| compound | symmetry | system | theory | remark | result |
|---|---|---|---|---|---|
| Sc<sub>3</sub>NTe<sub>3</sub> | No. 189 | substitutional Si on the N site (SiN), 1 of 4 replaced | DFT-PBE | doubtful: it includes the strain energy of another functional's geometry | substitution energy E<sub>sub</sub> 3.3 eV |
| HfGeTe4 | Cmc21 | (110) surface, 11.5 Å film | DFT-PBE | - | calculated direct gap E<sub>g</sub>,dir 0.588 eV |
| Hf<sub>4</sub>TiSe<sub>10</sub> | No. 12 | - | DFT (LDA) | doubtful: it includes the strain energy of another functional's geometry | formation energy per atom -1.3 eV per atom |
| LiAg<sub>3</sub> | No. 44 | - | DFT-PBE | - | formation energy per atom -0.1 eV per atom |
| ZrTi3O8 | P2 | P substituting for O (site 3 of 4), 1 in 16 | DFT-PBEsol | - | cell parameter a 4.595 angstrom; lattice parameter b 5.770 angstrom; lattice constant c 5.097 angstrom; ⟨d<sub>NN</sub>⟩ (dopant site, 3-fold coordination) 2.200 angstrom; relative variation of the volume per atom 5.156 % |
| CsRb<sub>3</sub>I<sub>2</sub>Br<sub>2</sub> | No. 139 | - | DFT-PBE | - | cell parameter a 7.427 angstrom; lattice constant c 14.66 angstrom; density 3.299 g cm⁻³; mean nearest-neighbour distance 3.633 angstrom; average nearest-neighbor distance around Rb (CN = 6) 3.687 angstrom |
| KBi<sub>2</sub> | No. 227 | neutral Bi-site vacancy (VBi), 24-site supercell | SCAN | doubtful: the k-mesh, or the interpolation on it, may be too coarse | average DOS within approximately ±0.4 eV of the Fermi level 0.274 states/eV per atom |
| WMo<sub>3</sub>(100) | No. 12 | t<sub>film</sub> = 8.9 Å | DFT-PBEsol | - | work function Φ 4.7 eV |
| Hf<sub>4</sub>ZrN<sub>5</sub> | No. 8 | neutral Hf-site vacancy (VHf) (site 1 of 4), 30-site supercell | DFT-PBEsol | - | mean outward NN displacement Δr around the defect 0.269 angstrom; largest atomic shift in the host crystal 0.278 angstrom |
| titanium orthosilicate(100) | No. 65 | t<sub>film</sub> = 12.5 Å | HSEsol | - | electron affinity (EA) 6.0 eV |
| hexagonal Na3Sb | P63/mmc | - | DFT-PBEsol | - | effective mass of electrons 0.07 m_0 |
| Si2GeN4 | P21/m | (010) surface, 7.4 Å film | HSE06@PBE | - | calculated direct gap E<sub>g</sub>,dir 2.338 eV |